Simulation summary

3C-SiC (F-43m), N on C's site next to a vacancy of Si, 3C polytype, charge -1, C3v symmetry; PBEsol at r²SCAN's lattice; interatomic distance d_N–Si from the defect N, averaged over 3 adjacent Si atoms 1.774 Å